We ran PBEsol on r2SCAN+rVV10 geometries on a Wulff-shaped particle of rock salt (Fm-3m) ZnO (Δμ_w = -1.5 eV relative to an isolated H2O molecule at 0 K, surface and bulk energies only) (remark: the same calculation in r2SCAN+rVV10 missed its lab check; rough under about 2 nm) and found that its equivalent sphere diameter below which it is more stable than the wurtzite (P63mc) phase (at that phase's density) is 1.6 nm.